Computed values

Calculations on an O atom (bonded to 3 Ga; 2.35 Å from the defect) at interstitial H (charge -1; as a hydroxyl; nearest metals Ga at 2.5 Å, Ga at 2.5 Å, Ga at 2.6 Å, Ga at 3.0 Å and Ga at 3.1 Å) in amorphous Ga-Zn oxide (Ga:Zn = 2:1) with r2SCAN (remark: such values missed their lab check; a learned potential made the glass; metals trap two of the electrons; includes a lasting rearrangement of the glass) yield a ¹⁷O NMR quadrupolar coupling parameter C_Q of 6.00 MHz and an asymmetry parameter of the nuclear quadrupole interaction of 0.20. With LAK on r2SCAN geometries, we obtain for an O atom (bonded to 3 In; 3.75 Å from the defect) at an O vacancy holding two H (charge 0; as two H on metals; the missing O was bonded to 4 In; nearest metals In at 2.0 Å, In at 2.2 Å, In at 2.3 Å, In at 2.4 Å and In at 3.3 Å) in amorphous In2O3 (remark: such values missed their lab check; a learned potential made the glass) a ¹⁷O NMR quadrupolar coupling parameter C_Q of 5.85 MHz. Calculations on an O atom (neighbours Ga at 1.82 Å (which has 4 O), Ga at 1.87 Å (4 O), Ga at 2.00 Å (4 O); 2.47 Å from the defect) at an O vacancy holding one H (charge -1; as H on metal; the missing O was bonded to 1 In, 2 Ga and 1 Zn; nearest metals In at 1.6 Å, Ga at 2.0 Å, Ga at 2.1 Å, Zn at 2.7 Å and Ga at 3.5 Å) in amorphous In-Ga-Zn oxide (In:Ga:Zn = 2:3:1) with HSE06 on r2SCAN geometries (remark: such values missed their lab check; a learned potential made the glass; it may ionize in a larger cell; metals trap two of the electrons, and in HSE06 such forms are almost never as stable as charge +1) yield a ¹⁷O NMR quadrupolar coupling parameter C_Q of 6.10 MHz and an asymmetry parameter of the nuclear quadrupole interaction of 0.75. Calculations on an O atom (bonded to 2 Ga and 1 Zn at 1.86 to 2.06 Å) in Ga-Zn-O in the amorphous phase (Ga:Zn at. ratio 1:5) (defect-free, quenched sample 7) with HSE06 on r2SCAN geometries (remark: such values missed their lab check; a learned potential made the glass) yield a ¹⁷O NMR quadrupolar coupling parameter C_Q of 4.90 MHz. With r2SCAN, we obtain for an O atom (bonded to 4 In; 2.28 Å from the defect) at an O vacancy (charge +2; the missing O was bonded to 4 In; nearest metals In at 2.2 Å, In at 2.4 Å, In at 2.7 Å, In at 2.8 Å and In at 3.5 Å) in amorphous In-Ga-Zn-O (In:Ga:Zn = 10:1:1) (remark: such values missed their lab check; a learned potential made the glass; the sign means little, as η is near 1) a ¹⁷O NMR quadrupolar coupling parameter C_Q of -1.61 MHz and an asymmetry parameter of the nuclear quadrupole interaction of 0.92. With LAK on r2SCAN geometries, we obtain for an O atom (bonded to 1 In and 2 Ga; 3.74 Å from the defect) at an O vacancy (charge +2; the missing O was bonded to 3 Ga; nearest metals Ga at 2.4 Å, Ga at 2.7 Å, Ga at 2.9 Å, Ga at 3.3 Å and Ga at 3.5 Å) in amorphous In-Ga-Zn-O (In:Ga:Zn = 1:4:1) (remark: such values missed their lab check; a learned potential made the glass) a ¹⁷O NMR quadrupolar coupling parameter C_Q of 4.47 MHz. With LAK on r2SCAN geometries, we obtain for an O atom (bonded to 4 In; to 4 In and 1 Ga without the defect; 2.89 Å from the defect) at an O vacancy (charge 0; the missing O was bonded to 1 In and 2 Ga; nearest metals Ga at 1.7 Å, Ga at 2.0 Å, In at 2.4 Å, In at 2.9 Å and Ga at 3.7 Å) in amorphous In-Ga oxide (In:Ga = 2:1) (remark: such values missed their lab check; a learned potential made the glass; it may ionize in a larger cell) a ¹⁷O NMR quadrupolar coupling parameter C_Q of -1.84 MHz. Calculations on an O atom (bonded to 4 In and 1 Zn; to 3 In and 1 Zn without the defect; 3.40 Å from the defect) at an O vacancy holding one H (charge -1; as H on metal; the missing O was bonded to 3 In and 1 Zn; nearest metals In at 1.8 Å, In at 2.3 Å, Zn at 2.7 Å, In at 3.7 Å and In at 3.8 Å) in In-Zn-O in the amorphous phase (In:Zn at. ratio 2:1) with LAK on r2SCAN geometries (remark: such values missed their lab check; a learned potential made the glass; it may ionize in a larger cell; metals trap two of the electrons, and in HSE06 such forms are almost never as stable as charge +1) yield a ¹⁷O NMR quadrupolar coupling parameter C_Q of -1.35 MHz. With r2SCAN, we obtain for an O atom (bonded to 2 In and 2 Zn at 1.95 to 2.21 Å) in In-Zn-O in the amorphous phase (In:Zn at. ratio 1:2) (defect-free, quenched sample 3) (remark: such values missed their lab check; a learned potential made the glass) a ¹⁷O NMR quadrupolar coupling parameter C_Q of -1.43 MHz and an asymmetry parameter of the nuclear quadrupole interaction of 0.71. Calculations on an O atom (bonded to 3 Ga at 1.83 to 1.91 Å) (the 4th highest in coupling of 5 such) in amorphous Ga2O3 (defect-free, quenched sample 5) with HSE06 on r2SCAN geometries (remark: such values missed their lab check; a learned potential made the glass) yield a ¹⁷O NMR quadrupolar coupling parameter C_Q of 5.90 MHz. With r2SCAN, we obtain for an O atom (bonded to 3 In and 1 Zn at 2.15 to 2.22 Å) in In-Zn-O in the amorphous phase (In:Zn at. ratio 5:1) (defect-free, quenched sample 6) (remark: such values missed their lab check; a learned potential made the glass) a ¹⁷O NMR quadrupolar coupling parameter C_Q of 0.97 MHz and an asymmetry parameter of the nuclear quadrupole interaction of 0.82. Calculations on an O atom (bonded to 2 Ga and 2 Zn; 3.78 Å from the defect) at an O vacancy (charge 0; the missing O was bonded to 2 Ga and 1 Zn; nearest metals Ga at 1.2 Å, Ga at 1.6 Å, Zn at 2.1 Å, Zn at 2.8 Å and Ga at 3.2 Å) in Ga-Zn-O in the amorphous phase (Ga:Zn at. ratio 1:1) with HSE06 on r2SCAN geometries (remark: such values missed their lab check; a learned potential made the glass) yield a ¹⁷O NMR quadrupolar coupling parameter C_Q of 2.88 MHz.